Simulation summary

Ni5Al3 (Cmmm) / LDA / near-Fermi-level density of states (DOS, window half-width ≈ 0.4 eV): 0.456 states/eV per atom